Task: estimate the r2SCAN meta-GGA result for an H atom (neighbours Ga at 1.56 Å (which has 3 O); nearest O at 2.61 and 2.61 Å) at interstitial H (charge -1; as H on metal; nearest metals Ga at 1.6 Å, Zn at 2.6 Å, Zn at 2.9 Å, Zn at 3.0 Å and Zn at 3.0 Å) in In-Ga-Zn oxide (amorphous, 1:1:4 metal atomic ratio) (remark: such values missed their lab check, which had only other elements; a learned potential made the glass; usually not the lowest form at this charge).
Answer: ²H NMR quadrupolar coupling parameter C_Q 0.072 MHz and quadrupolar asymmetry 0.00

Task: estimate the r2SCAN meta-GGA result for an H atom (neighbours Ga at 1.65 Å (which has 3 O), Zn at 1.83 Å (3 O); nearest O at 2.71 and 2.78 Å) at an O vacancy holding two H (charge 0; as two H on metals; the missing O was bonded to 1 In, 1 Ga and 2 Zn; nearest metals Ga at 1.9 Å, Zn at 2.1 Å, Zn at 3.1 Å, In at 3.3 Å and In at 3.4 Å) in amorphous InGaZnO4 cooled from the melt at 270 K/ps (remark: such values missed their lab check, which had only other elements; a learned potential made the glass; includes a lasting rearrangement of the glass).
Answer: ²H NMR quadrupolar coupling parameter C_Q 0.078 MHz and quadrupolar asymmetry 0.09

Task: estimate the r2SCAN meta-GGA result for an H atom (of a hydroxyl; nearest O at 1.018 and 1.49 Å; its O has Ga at 1.84 Å (which has 4 O), In at 2.12 Å (5 O)) at interstitial H (charge -1; as a hydroxyl; nearest metals Ga at 2.4 Å, Zn at 2.5 Å, In at 2.6 Å, Zn at 2.7 Å and Ga at 3.1 Å) in amorphous In-Ga-Zn oxide (In:Ga:Zn = 2:1:1) (remark: such values missed their lab check, which had only other elements; a learned potential made the glass; metals trap two of the electrons, and in HSE06 such forms are almost never as stable as charge +1; includes a lasting rearrangement of the glass).
Answer: ²H NMR quadrupolar coupling parameter C_Q 0.152 MHz and quadrupolar asymmetry 0.13

Q: What does HSE06 on r²SCAN geometries give for an H atom (neighbours Ga at 1.58 Å (which has 3 O), In at 2.24 Å (5 O); nearest O at 2.64 and 2.64 Å) at interstitial H (charge -1; as H on metal; nearest metals Ga at 1.6 Å, In at 2.2 Å, Zn at 3.2 Å, Zn at 3.3 Å and Zn at 3.3 Å) in In-Ga-Zn oxide (amorphous, 3:1:2 metal atomic ratio) (remark: such values missed their lab check, which had only other elements; a learned potential made the glass; usually not the lowest form at this charge)?
A: The ²H NMR quadrupolar coupling parameter C_Q is 0.079 MHz and the quadrupolar asymmetry is 0.12.

Q: What does HSE06 on r²SCAN geometries give for an H atom (of a hydroxyl; nearest O at 0.975 and 2.14 Å; its O has Ga at 1.90 Å (which has 4 O), Zn at 2.00 Å (4 O)) at an O vacancy holding two H (charge +2; as one H on metal and a hydroxyl; the missing O was bonded to 2 Ga and 1 Zn; nearest metals Ga at 1.9 Å, Ga at 2.0 Å, Zn at 2.9 Å, Ga at 3.3 Å and Ga at 3.3 Å) in In-Ga-Zn oxide (amorphous, 1:3:2 metal atomic ratio) (remark: such values missed their lab check, which had only other elements; a learned potential made the glass)?
A: The ²H NMR quadrupolar coupling parameter C_Q is 0.268 MHz and the quadrupolar asymmetry is 0.07.

Task: estimate the LAK on r²SCAN geometries result for an H atom (neighbours Ga at 1.66 Å (which has 4 O), Zn at 1.92 Å (3 O), In at 2.40 Å (5 O); nearest O at 2.58 and 2.60 Å) at an O vacancy holding two H (charge 0; as two H on metals; the missing O was bonded to 1 In, 2 Ga and 1 Zn; nearest metals Zn at 1.9 Å, Ga at 2.0 Å, In at 2.2 Å, Ga at 3.0 Å and Ga at 3.2 Å) in amorphous In-Ga-Zn oxide (In:Ga:Zn = 1:2:1) (remark: such values missed their lab check, which had only other elements; a learned potential made the glass; includes a lasting rearrangement of the glass).
Answer: ²H NMR quadrupolar coupling parameter C_Q 0.058 MHz and quadrupolar asymmetry 0.40

Q: What does HSE06 on r²SCAN geometries give for an H atom (neighbours In at 1.89 Å (which has 4 O), In at 1.92 Å (4 O); nearest O at 2.69 and 2.77 Å) at an O vacancy holding two H (charge 0; as two H on metals; the missing O was bonded to 4 In; nearest metals In at 2.1 Å, In at 2.4 Å, In at 2.7 Å, In at 2.8 Å and In at 3.5 Å) in amorphous form of In2O3 (remark: such values missed their lab check, which had only other elements; a learned potential made the glass; includes a lasting rearrangement of the glass)?
A: The ²H NMR quadrupolar coupling parameter C_Q is 0.051 MHz and the quadrupolar asymmetry is 0.51.

Q: What does HSE06 on r²SCAN geometries give for an H atom (of a hydroxyl; nearest O at 0.984 and 1.88 Å; its O has In at 2.24 Å (which has 6 O), In at 2.32 Å (3 O), In at 2.38 Å (6 O)) at interstitial H (charge -1; as a hydroxyl; nearest metals In at 2.4 Å, In at 2.5 Å, In at 2.6 Å, In at 2.9 Å and In at 3.1 Å) in In-Ga-Zn oxide (amorphous, 10:1:1 metal atomic ratio) (remark: such values missed their lab check, which had only other elements; a learned potential made the glass; it may ionize in a larger cell; metals trap two of the electrons, and in HSE06 such forms are almost never as stable as charge +1)?
A: The ²H NMR quadrupolar coupling parameter C_Q is 0.246 MHz and the quadrupolar asymmetry is 0.03.

Task: estimate the HSE06 on r²SCAN geometries result for an H atom (of a hydroxyl; nearest O at 0.981 and 1.90 Å; its O has Ga at 1.95 Å (which has 4 O), Zn at 2.01 Å (4 O), In at 2.35 Å (5 O)) at interstitial H (charge +1; as a hydroxyl; nearest metals Ga at 2.5 Å, Zn at 2.6 Å, Zn at 2.6 Å, Ga at 2.7 Å and In at 2.7 Å) in In-Ga-Zn oxide (amorphous, 1:1:2 metal atomic ratio) (remark: such values missed their lab check, which had only other elements; a learned potential made the glass).
Answer: ²H NMR quadrupolar coupling parameter C_Q 0.244 MHz and quadrupolar asymmetry 0.04

Task: estimate the LAK on r²SCAN geometries result for an H atom (neighbours In at 1.70 Å (which has 4 O), In at 2.03 Å (4 O); nearest O at 2.30 and 2.52 Å) at an O vacancy holding one H (charge -1; as H on metal; the missing O was bonded to 4 In; nearest metals Ga at 1.6 Å, In at 2.2 Å, In at 2.3 Å, In at 2.6 Å and In at 3.7 Å) in amorphous In-Ga mixed oxide with a molar In-to-Ga ratio of 3:1 (remark: such values missed their lab check, which had only other elements; a learned potential made the glass; it may ionize in a larger cell; metals trap two of the electrons, and in HSE06 such forms are almost never as stable as charge +1).
Answer: ²H NMR quadrupolar coupling parameter C_Q 0.087 MHz and quadrupolar asymmetry 0.14

Task: estimate the r2SCAN meta-GGA result for an H atom (of a hydroxyl; nearest O at 1.004 and 1.65 Å; its O has Zn at 1.96 Å (which has 3 O), Ga at 1.96 Å (5 O), Zn at 2.24 Å (5 O)) at interstitial H (charge -1; as a hydroxyl; nearest metals Ga at 2.4 Å, Zn at 2.4 Å, Zn at 2.6 Å, Zn at 2.7 Å and Zn at 2.9 Å) in In-Ga-Zn oxide (amorphous, 2:1:2 metal atomic ratio) (remark: such values missed their lab check, which had only other elements; a learned potential made the glass; metals trap two of the electrons, and in HSE06 such forms are almost never as stable as charge +1; includes a lasting rearrangement of the glass).
Answer: ²H NMR quadrupolar coupling parameter C_Q 0.183 MHz and quadrupolar asymmetry 0.08

Task: estimate the r2SCAN meta-GGA result for an H atom (neighbours In at 1.85 Å (which has 5 O), In at 1.91 Å (5 O); nearest O at 2.56 and 2.64 Å) at interstitial H (charge -1; as H on metal; nearest metals In at 1.8 Å, In at 1.9 Å, Zn at 3.1 Å, In at 3.3 Å and Ga at 3.3 Å) in amorphous In-Ga-Zn oxide (In:Ga:Zn = 4:1:1) (remark: such values missed their lab check, which had only other elements; a learned potential made the glass; usually not the lowest form at this charge).
Answer: ²H NMR quadrupolar coupling parameter C_Q 0.074 MHz and quadrupolar asymmetry 0.05

Task: estimate the HSE06 on r²SCAN geometries result for an H atom (neighbours In at 1.86 Å (which has 4 O), Zn at 1.90 Å (3 O), In at 2.17 Å (5 O); nearest O at 2.74 and 2.80 Å) at an O vacancy holding one H (charge +1; as H on metal; the missing O was bonded to 2 In and 1 Zn; nearest metals Zn at 1.9 Å, In at 1.9 Å, In at 2.1 Å, Zn at 3.4 Å and Zn at 3.5 Å) in amorphous In-Zn oxide (In:Zn = 1:1) (remark: such values missed their lab check, which had only other elements; a learned potential made the glass).
Answer: ²H NMR quadrupolar coupling parameter C_Q 0.050 MHz and quadrupolar asymmetry 0.61

Q: What does LAK on r²SCAN geometries give for an H atom (of a hydroxyl; nearest O at 0.981 and 1.85 Å; its O has Ga at 1.92 Å (which has 4 O), Ga at 2.06 Å (5 O)) at interstitial H (charge -1; as a hydroxyl; nearest metals Ga at 2.4 Å, Ga at 2.5 Å, Ga at 2.5 Å, Ga at 2.6 Å and Ga at 2.9 Å) in amorphous form of Ga2O3 (remark: such values missed their lab check, which had only other elements; a learned potential made the glass; metals trap two of the electrons, and in HSE06 such forms are almost never as stable as charge +1)?
A: The ²H NMR quadrupolar coupling parameter C_Q is 0.239 MHz and the quadrupolar asymmetry is 0.05.

Task: estimate the LAK on r²SCAN geometries result for an H atom (neighbours Zn at 1.74 Å (which has 3 O), Zn at 1.78 Å (3 O), In at 2.27 Å (4 O); nearest O at 2.60 and 2.77 Å) at an O vacancy holding one H (charge -1; as H on metal; the missing O was bonded to 2 In and 2 Zn; nearest metals Zn at 1.8 Å, Zn at 1.9 Å, In at 2.1 Å, In at 2.5 Å and Zn at 3.6 Å) in In-Ga-Zn oxide (amorphous, 4:2:3 metal atomic ratio) (remark: such values missed their lab check, which had only other elements; a learned potential made the glass; it may ionize in a larger cell; metals trap two of the electrons, and in HSE06 such forms are almost never as stable as charge +1).
Answer: ²H NMR quadrupolar coupling parameter C_Q -0.037 MHz and quadrupolar asymmetry 0.86

Task: estimate the LAK on r²SCAN geometries result for an H atom (of a hydroxyl; nearest O at 0.969 and 2.34 Å; its O has Ga at 1.92 Å (which has 5 O), Ga at 2.02 Å (4 O)) at interstitial H (charge -1; as a hydroxyl; nearest metals Ga at 2.4 Å, Ga at 2.5 Å, Ga at 2.9 Å, In at 3.1 Å and Ga at 3.3 Å) in amorphous In-Ga-Zn oxide (In:Ga:Zn = 1:4:1) (remark: such values missed their lab check, which had only other elements; a learned potential made the glass; metals trap two of the electrons, and in HSE06 such forms are almost never as stable as charge +1).
Answer: ²H NMR quadrupolar coupling parameter C_Q 0.292 MHz and quadrupolar asymmetry 0.05

Task: estimate the r2SCAN meta-GGA result for an H atom (neighbours In at 1.84 Å (which has 5 O), Zn at 2.21 Å (4 O); nearest O at 2.63 and 2.67 Å) at interstitial H (charge -1; as H on metal; nearest metals In at 1.8 Å, Zn at 2.2 Å, Zn at 2.5 Å, Zn at 3.2 Å and In at 3.3 Å) in In-Ga-Zn oxide (amorphous, 5:1:6 metal atomic ratio) (remark: such values missed their lab check, which had only other elements; a learned potential made the glass; usually not the lowest form at this charge).
Answer: ²H NMR quadrupolar coupling parameter C_Q 0.046 MHz and quadrupolar asymmetry 0.16